1. berndtite (SnS2) (P-3m1, No. 164), (0001) face: rev-vdW-DF2 IP 6.9 eV [measured: SnS2 (P-3m1): ionisation energy 6.44 eV (single crystal, 300 K, slight surface contamination, possible band bending, XPS)]
2. ClV (q = +1) in zinc-blende SiC with isotope fractions of 7% ²⁹Si and 0.8% ¹³C under applied strain components of +2%, −2% and −2%: our DFT code (PBE, 216 sites) and PyCCE ¹³C isotropic hyperfine constant a at the C1 site 42.3 MHz, number of nuclear memories per center 0.892, FID time T2* 0.424 µs, Hahn-echo T2 1.08 ms
3. CaCu5Sb (P4/nmm, No. 129): r2SCAN E_f -0.2 eV per atom
4. RbAlP2O6F2 (P-3m1, No. 164): r2SCAN E_f -2.8 eV per atom
5. negatively charged NV center in cubic SiC strained by (+1%, +1%, 0%) with ¹³C and ²⁹Si abundances of 1% and 3.5%: r²SCAN hyperfine tensors number of nuclear memories per center 0.642
6. NaLuTe2 (P-3m1, No. 164): r2SCAN E_f -1.5 eV per atom
7. Li3(TeO3)(OH) (P2_1/m, No. 11): HSE06 calculated smallest direct band-gap energy Eg,dir 5.19 eV
8. 3C-GaN (thickness 10 µm, doping 1e16 cm⁻³): PBEsol energy relative to the phase-separated binaries 6.5 meV/atom
9. ZrCo2Si2 (I4/mmm), (103) surface: RPBE energy of carbon adsorption with the revised Perdew–Burke–Ernzerhof (RPBE) functional 2.39 eV
10. NpAl2 (Fd-3m, No. 227), hydrogen interstitial: r2SCAN binding energy of a single interstitial H atom -0.11 eV, effective volume of one added hydrogen atom 4.1 Å3, total magnetic moment of the cell with one extra H atom relative to the pristine cell 0.20 μB
11. Si: silicon with 1 B and 3 O added, and 1 Si removed, in charge state −1, structure 7cc999: r2SCAN E − E_start -1.05 eV
12. LaZn3P3 (P6_3/mmc, No. 194): r²SCAN+rVV10 atomic volume 20 Å^3/atom
13. TiPtAl5 (P4/mmm): r2SCAN calculated bandgap energy 0.0 eV
14. NdZnON (P6_3mc, No. 186): r2SCAN atomic volume 18 Å^3/atom
15. UFe2Si2 (I4/mmm): r2SCAN maximum local magnetic moment 2.53 μB, μ0M 0.32 T, spin polarization ratio at the Fermi energy (absolute value) 21 %, energy change from FM to the most stable non-FM ordering -5 meV per magnetic atom
16. C15 Laves phase BaPd2: PBE E_f -0.6 eV per atom
17. CaPtAl (Pnma): r2SCAN E_f -1.0 eV per atom
18. ordered Hf0.5Ti0.5GeS (P4/nmm, No. 129): r2SCAN mass density 7.28 g/cm³, energy above the convex hull of competing phases 74 meV/atom, atomisation energy per atom 5.19 eV per atom, density of states at the Fermi energy 0.22 per eV per atom
19. Ba2ThC6 (C2/c, No. 15): the learned potential PET-MAD, at its own relaxed structure and not DFT's MLIP-relaxed volume 19.80 Å^3/atom, E_f (MLIP energies, MLIP-relaxed geometries) -0.202 eV per atom, ΔE_MLIP vs. competing phases (all phases MLIP-relaxed) 15 meV/atom
20. WS2 grown at 900 °C (anion share 0.6) with Ta at a doping level of 10^19 cm⁻³: VASP (PBEsol with hybrid band edges) common logarithm of the number of holes per cubic centimeter 17.64, supersaturation Δμ -0.799 eV
21. Y2O2(SeO3) (Cmc2_1, No. 36): HSE06 calculated bandgap energy 5.4 eV
22. CdInIO6 (P321, No. 150): HSE06+D3 calculated bandgap energy 3.0 eV
23. (101) PdTl2 surface (I4/mcm, No. 140): r²SCAN+rVV10 vacuum work function 4.0 eV
24. Np2GeSe (R-3m, No. 166): r2SCAN calculated bandgap energy 0.0 eV